Calculated properties

Crystal & Symmetry & Case & Theory & Remark & Result \\
\hline
pyrite-type PtSb2 & Pa-3 & - & r²SCAN & - & DOS within ~0.4 eV of EF 0.157 states/eV per atom \\
monoclinic MoIrCuAl6 & #8 & - & DFT-LDA & - & DOS within ~0.4 eV of EF 0.444 states/eV per atom \\
orthorhombic ordered W0.5Mo0.5N & #26 & Sb_{Mo} defect, 1 of 8 replaced & r²SCAN & - & DOS within ~0.4 eV of EF 0.354 states/eV per atom \\
cubic TaRu3 & #221 & neutral Ru_{Ta} defect, supercell size: 32 atoms & GGA-PBE & - & DOS within ~0.4 eV of EF 1.084 states/eV per atom \\
tetragonal NiO & #139 & Sb_{Ni} defect, 1 of 16 replaced & rev-vdW-DF2 & not the ground state & DOS within ~0.4 eV of EF 0.664 states/eV per atom; spin polarization around the Fermi energy -38.01 %; M_tot per cell 25.04 μ_B; highest spin magnetic moment among all atomic sites 1.390 μ_B \\
orthorhombic RuIrPtNiAl4 & #47 & - & GGA-PBEsol & - & DOS within ~0.4 eV of EF 0.322 states/eV per atom; G_VRH 92.10 GPa; VRH-averaged elastic modulus E 241.3 GPa; highest Gamma-point phonon wavenumber of the calculated cell 445.1 1/cm; RuPt2NiAl4–RuIr2NiAl4 mixing energy (Pmmm endmembers as reference) 2.031 meV per atom; VRH Poisson's ratio 0.310 \\
trigonal Pt2Si & #157 & Pd_{Pt} defect (11-fold site), 1 of 18 replaced & r²SCAN & - & DOS within ~0.4 eV of EF 0.176 states/eV per atom \\
tetragonal Ti3CrN4 & #123 & neutral V_{Cr} defect, supercell size: 32 atoms & DFT-LDA & - & DOS within ~0.4 eV of EF 0.432 states/eV per atom; spin polarization around the Fermi energy 12.81 %; M_tot per cell 2.183 μ_B; highest spin magnetic moment among all atomic sites 1.679 μ_B \\